## clean TiN (100) facet, reaction Hf(NMe2)4 → C8H23HfN4* + H* (by C-H scission, on the surface's metal atoms; Hf(NMe2)4 = tetrakis(dimethylamido)hafnium) at a full inhibitor layer of butylphosphonic acid (bound by BuPO3H2 → PC4H10O3* + ½ H2; 5.6 per nm²), 1.78 nm² cell
optB88-vdW//r2SCAN+rVV10 results
remark: not checked against measurements; a surface atom is drawn up, over an unknown barrier; from a constrained structure, not a true saddle; its electronic state is in doubt
E$_{TS}$ relative to the separated reactants: 8.93 eV
activation barrier from the adsorbed state: 9.66 eV
TS energy on the inhibited surface relative to that on the uninhibited surface, each at its best site: 10.70 eV

## OSG (SiCOH) with one methyl group per Si atom (modeled as Si$_{22}$C$_{22}$O$_{33}$H$_{66}$), reaction Si-O + HF → Si-F + H-O of one molecule with one Si-O bond, at one 1.63 Å bond picked as typical, with the attacked Si bonded to 3 O and 1 C, and the leaving O to 2 Si at an angle of 148° to the bond
r2SCAN+rVV10 results
remark: barely checked against measurements; the glass is a bond-switching model; probably about 0.2 eV too low, to judge by coupled cluster on molecules; a higher saddle may lie on the way
E$_{TS}$ (vs. free gas + empty glass): 0.86 eV
transition-state energy above the molecule's lowest state beside the bond: 1.29 eV

## hydroxylated wurtzite ZnO(0001) with 5.6 bridging OH/nm², reaction O-ZnEt* + O3 → O-Zn(CH2CH2-OOOH)* (oxidant's insertion; following O-H* + ZnEt2 → O-ZnEt* + C2H6; the grafted Zn is bonded to one O and one OH of the surface), 1.08 nm² cell
HSE06-D3(BJ)//r2SCAN+rVV10 results
remark: not checked against measurements; a higher saddle may lie on the way; a spin crossing wasn't calculated; one determinant describes ozone poorly; the polar slab has an unscreened field
E$_{TS}$ relative to separated reactants: -0.17 eV
reverse activation energy: 2.20 eV

## amorphous HfO$_2$ with 6.7 OH/nm², reaction O-H* + Hf(MeCp)2Me2 → O-Hf(MeCp)Me2* + MeCpH (Hf(MeCp)2Me2 = dimethylbis(methylcyclopentadienyl)hafnium) at a full inhibitor layer of aniline (bound by aniline + OH* → C6H6N* + H2O; 4.2 per nm²), 1.19 nm² cell
rev-vdW-DF2//r2SCAN+rVV10 results
remark: not checked against measurements; from a constrained structure, not a true saddle; one patch of a glass that a learned potential made
E$_{TS}$ relative to the separated reactants: 5.99 eV
TS energy on the inhibited surface relative to that on the uninhibited surface, each at its best site: 5.86 eV